DFT results

We ran RPBE on an Os monomer on Ni(100) and found that its distance to the nearest Ni atom (at the easiest hop's saddle) is 2.26 Å, its height above the clean surface's outermost atom (at the easiest hop's saddle) is 1.71 Å, its Bader charge (at the easiest hop's saddle) is -0.11 e and its magnitude of its Hirshfeld spin moment (at the easiest hop's saddle) is 2.62 μB. We ran r²SCAN+rVV10 on an individual Pd atom on an uncovered NiAl(110) substrate and found that its distance to the nearest Ni atom (at its lowest site) is 2.47 Å, its height above the clean surface's outermost atom (at its lowest site) is 1.63 Å, its Bader charge (at its lowest site) is -0.86 e and its magnitude of its Hirshfeld spin moment (at its lowest site) is 0.00 μB.